We ran PET-OMAD-S (machine-learned potential) on RuY3Ba(10-10) surface (P6_3/mmc) (6.7-Å-thick slab) and found that its surface energy is 0.36 J/m2.
When Zn2Fe (I4_1/amd) is calculated with MACE-MPA-0 (machine-learned potential) (remark: without LO-TO splitting), the top optical phonon is 217 cm-1.
When rhombohedral SmOF(0001) surface (6.4-Å-thick slab) is calculated with PBEsol, the mean distance to the nearest neighbour is 2.344 Å, the distance between the film's outermost nuclei is 4.623 Å and the shortest distance between two atoms is 2.310 Å.
When the (010) surface of Zr3NbN3 (Cmcm) (9.0 Å film) is calculated with r²SCAN+SOC, the work function is 2.53 eV.